Calculated properties

- V3AgS6 [R-3, no. 148]: PBEsol formation energy -0.8 eV per atom
- Ga4Se3S [Cm]: PBEsol+D3 (remark: doubtful: it includes the strain energy of another functional's geometry) formation energy -0.6 eV per atom
- Pd2AuTe6 [P-31m]: PBEsol formation energy -0.3 eV per atom
- CsRb3Tl2Cl10 [Pmm2, no. 25]: PBEsol formation energy -1.4 eV per atom